Calculated properties

r2SCAN-D4//ωB97X-D3(BJ) predicts that the gas-phase dissociative electron attachment e⁻ + SiMe2Br2 → SiMeBr2 + CH3⁻ (remark: not checked against measurements) has a thermochemical threshold at 0 K of 3.69 eV.
PBE0-D3(BJ)//ωB97X-D3(BJ) predicts that the gas-phase dissociative ionization e⁻ + TiCp(OMe)2 → Ti(OMe)2⁺ + Cp + 2 e⁻ (remark: not checked against measurements) has a thermochemical threshold at 0 K of 10.35 eV.
r2SCAN-D4//ωB97X-D3(BJ) predicts that the gas-phase DEA pathway from Pt(PF3)2 to the fragment anion PF3⁻ and its neutral counterpart Pt(PF3) (remark: not checked against measurements) has a thermochemical threshold at 0 K of 2.21 eV.
CCSD(T)//ωB97X-D3(BJ) gives the dissociative (e,2e) reaction of gas-phase CF2BrCF2Br leading to neutral CF2BrCF2 and the Br⁺ ion (parent molecule: 1,2-dibromotetrafluoroethane) a thermochemical threshold at 0 K of 14.53 eV.
B2GP-PLYP-D3(BJ)//ωB97X-D3(BJ) gives dissociative electron attachment to gas-phase CoHCl yielding H⁻ and CoCl (remark: not checked against measurements; spin-contaminated; an electronic state is unsure) a thermochemical threshold at 0 K of 2.55 eV.
ωB97M-V//ωB97X-D3(BJ) gives the gas-phase dissociative ionization e⁻ + Hf(OMe)4(NCMe) → Hf(OMe)3(NCMe)⁺ + OCH3 + 2 e⁻ (NCMe: acetonitrile) (remark: not checked against measurements) a thermochemical threshold at 0 K of 8.84 eV.
ωB97M-V//ωB97X-D3(BJ) predicts that dissociative ionization of gaseous V(OH)3 by electron impact to give V(OH)2 + OH⁺ + 2 e⁻ (remark: not checked against measurements) has a thermochemical threshold at 0 K of 16.89 eV.
CCSD(T)//ωB97X-D3(BJ) predicts that the gas-phase electron-impact dissociative ionization e + BCl(NH2)2 → B(NH2)2⁺ + Cl + 2e (remark: not checked against measurements) has a thermochemical threshold at 0 K of 11.11 eV.
ωB97M-V//ωB97X-D3(BJ) predicts that the gas-phase dissociative ionization e⁻ + SiH(OEt) → Si(OEt) + H⁺ + 2 e⁻ (remark: not checked against measurements) has a thermochemical threshold at 0 K of 16.67 eV.
PBE0-D3(BJ)//ωB97X-D3(BJ) gives dissociative electron attachment to gas-phase MoOClBr yielding Br⁻ and MoOCl (remark: not checked against measurements) a thermochemical threshold at 0 K of 0.53 eV.
ωB97M-V//ωB97X-D3(BJ) gives the gas-phase electron-impact dissociative ionization e + MgF2 → MgF⁺ + F + 2e (remark: not checked against measurements) a thermochemical threshold at 0 K of 13.76 eV.
CCSD(T)//ωB97X-D3(BJ) gives the gas-phase dissociative ionization e⁻ + nHexNH2 → CH3CH2CH2CH2CH2⁺ (rearranged) + CH2NH2 + 2 e⁻ (parent molecule: hexylamine) a thermochemical threshold at 0 K of 10.46 eV.
ωB97M-V//ωB97X-D3(BJ) predicts that dissociative electron attachment to gas-phase SiI4 yielding I⁻ and SiI3 (remark: not checked against measurements) has a thermochemical threshold at 0 K of -0.15 eV.
r2SCAN-D4//ωB97X-D3(BJ) gives the gas-phase dissociative ionization e⁻ + InMeF2 → InMeF + F⁺ + 2 e⁻ (remark: not checked against measurements) a thermochemical threshold at 0 K of 22.22 eV.
ωB97M-V//ωB97X-D3(BJ) gives the gas-phase dissociative electron attachment e⁻ + TaOI2 → TaI2 + O⁻ (remark: not checked against measurements; a ground state's spin is unsure) a thermochemical threshold at 0 K of 6.63 eV.
B2GP-PLYP-D3(BJ)//ωB97X-D3(BJ) gives the gas-phase dissociative ionization e⁻ + RuCpMe → RuMe + Cp⁺ + 2 e⁻ (remark: not checked against measurements) a thermochemical threshold at 0 K of 12.36 eV.
CCSD(T)//ωB97X-D3(BJ) predicts that the gas-phase electron-impact dissociative ionization e + IrOF3 → IrF3⁺ + O + 2e (remark: not checked against measurements; some of this molecule's thresholds have a large triples correction; includes a large, rough spin-orbit shift; a ground state's spin is unsure) has a thermochemical threshold at 0 K of 14.95 eV.
ωB97M-V//ωB97X-D3(BJ) gives the gas-phase ion-pair formation e⁻ + ZnMe(Me-amd) → Zn(Me-amd)⁺ + CH3⁻ + e⁻ (Me-amd: N,N'-dimethylacetamidinato) (remark: not checked against measurements) a thermochemical threshold at 0 K of 9.67 eV.
PBE0-D3(BJ)//ωB97X-D3(BJ) predicts that the gas-phase electron-impact dissociative ionization e + C2HF5 → CF3CHF⁺ + F + 2e (parent molecule: pentafluoroethane) has a thermochemical threshold at 0 K of 14.58 eV.
r2SCAN-D4//ωB97X-D3(BJ) predicts that the gas-phase dissociative electron attachment e⁻ + AlH3(py) → AlH2(py)⁻ + H (py: pyridine) (remark: not checked against measurements; a ground state's spin is unsure) has a thermochemical threshold at 0 K of 2.47 eV.
B2GP-PLYP-D3(BJ)//ωB97X-D3(BJ) gives the gas-phase dissociative ionization e⁻ + Ru(Me-amd)2(CO)2 → Ru(Me-amd)(CO)2 + Me-amd⁺ (rearranged) + 2 e⁻ (Me-amd: N,N'-dimethylacetamidinato) (remark: not checked against measurements) a thermochemical threshold at 0 K of 11.40 eV.
PBE0-D3(BJ)//ωB97X-D3(BJ) gives the gas-phase dissociative ionization e⁻ + ZnMe(StBu) → ZnMe⁺ + StBu + 2 e⁻ (remark: not checked against measurements) a thermochemical threshold at 0 K of 10.71 eV.
B2GP-PLYP-D3(BJ)//ωB97X-D3(BJ) gives the dipolar dissociation (DD) channel e⁻ + GaF2(OH) → F⁻ + [GaF(OH)]⁺ + e⁻ (gas phase) (remark: not checked against measurements) a thermochemical threshold at 0 K of 10.34 eV.
PBE0-D3(BJ)//ωB97X-D3(BJ) gives the gas-phase ion-pair formation e⁻ + TeMe(SiH3) → Te(SiH3)⁻ + CH3⁺ + e⁻ (remark: not checked against measurements) a thermochemical threshold at 0 K of 9.84 eV.